Computed values

At the HSE06 hybrid DFT level, a tungsten atom occupying a silicon lattice site in β-CSi (3C polytype, charge +1, spin 1/2, about D2d symmetry, nucleus: C with 3 Si at 1.89 to 1.91 Å and 1 W at 1.99 Å, 1.99 Å from the atom with the most spin, mean of 4 alike) shows a principal ¹³C hyperfine coupling constant of smallest magnitude of -11.8 MHz, a ¹³C hyperfine principal value A_2 (intermediate in magnitude) of -15.2 MHz, a largest-magnitude principal component of the carbon-13 HFC tensor of -17.7 MHz and a core-polarization contribution to the ¹³C isotropic hyperfine coupling constant of 1.34 MHz. At the HSE06 hybrid DFT level, a substitutional vanadium atom in diamond (C) (charge 0, spin 1/2, about D2d symmetry, nucleus: C with 4 C at 1.53 to 1.55 Å, 4.37 Å from the atom with the most spin, mean of 8 alike) shows a principal ¹³C hyperfine coupling constant of smallest magnitude of 0.47 MHz, a ¹³C hyperfine principal value A_2 (intermediate in magnitude) of 0.52 MHz, a largest-magnitude principal component of the carbon-13 HFC tensor of 1.18 MHz and a core-polarization contribution to the ¹³C isotropic hyperfine coupling constant of 0.00 MHz.